Calculated properties

* Co2CsS2 (space group I4/mmm): r2SCAN+rVV10 (remark: the magnetic order is undecided) magnetic moment 0.00 μB/atom
* FeO (space group I4/mmm): PBEsol+DMFT at 600 K, paramagnetic largest instantaneous local moment along one axis by DMFT 3.87 μB, paramagnet's largest lasting local moment along one axis by DMFT 3.8 μB, gap of the paramagnet by DMFT 2.1 eV
* MgMn2MoO6 (space group R3): HSE calculated least direct gap 1.79 eV
* Ga4Au4Sr (space group I422): r²SCAN magnetic moment 0.00 μB/atom